Computed values

[DFT (LDA)] L12 PtCu3, +0.75% equibiaxial strain in (111): density of states within about 0.2 eV of the Fermi level = 0.460 states/eV per atom, mean Fermi velocity = 5.210 10⁵ m/s
[DFT-PBEsol] Cd2SeS (space group Cm): bulk modulus = 56 GPa